{"compound": "Sc2ZnGe", "space_group": "Amm2, no. 38", "method": "DFT-r2SCAN", "net magnetization [μ_B/atom]": 0.17}
{"compound": "Na2LaBiS4", "space_group": "I-4m2", "method": "rev-vdW-DF2", "net magnetization [μ_B/atom]": 0.00}
{"compound": "Pd2GaSn", "space_group": "Pmc21", "method": "DFT-r2SCAN", "net magnetization [μ_B/atom]": 0.00}
{"compound": "CdTlSb", "space_group": "Pnma, no. 62", "method": "r2SCAN+rVV10", "net magnetization [μ_B/atom]": 0.00}
{"compound": "SrMn6PdO12", "space_group": "Immm, no. 71", "method": "DFT-r2SCAN", "net magnetization [μ_B/atom]": 1.10}
{"compound": "Eu2AlTaO6", "space_group": "Fm-3m, no. 225", "method": "DFT-r2SCAN", "net magnetization [μ_B/atom]": 1.40}
{"compound": "Yb2FeP2", "space_group": "P63/mmc, no. 194", "method": "DFT-r2SCAN", "net magnetization [μ_B/atom]": 0.00}
{"compound": "Lu2HO2F", "space_group": "P42mc, no. 105", "method": "r2SCAN+rVV10", "net magnetization [μ_B/atom]": 0.00}
{"compound": "lead orthophosphate", "space_group": "C2/m, no. 12", "method": "r2SCAN+rVV10", "net magnetization [μ_B/atom]": 0.00}
{"compound": "Ba2PbTiO6", "space_group": "Fm-3m, no. 225", "method": "r2SCANh", "net magnetization [μ_B/atom]": 0.00}
{"compound": "YMgPt2", "space_group": "Fm-3m, no. 225", "method": "DFT-r2SCAN", "net magnetization [μ_B/atom]": 0.00}
{"compound": "Zr2H", "space_group": "P-3m1, no. 164", "method": "DFT-r2SCAN", "net magnetization [μ_B/atom]": 0.00}
{"compound": "Ba2SrI6", "space_group": "P-62m, no. 189", "method": "r2SCAN+rVV10", "net magnetization [μ_B/atom]": 0.00}
{"compound": "Cu2FeHfS4", "space_group": "Pc, no. 7", "method": "DFT-r2SCAN", "net magnetization [μ_B/atom]": 0.00}
{"compound": "NaAuCl2", "space_group": "C2/m, no. 12", "method": "r2SCAN+rVV10", "net magnetization [μ_B/atom]": 0.00}
{"compound": "Tl2SnSe5", "space_group": "I4/mcm", "method": "DFT-r2SCAN", "net magnetization [μ_B/atom]": 0.00}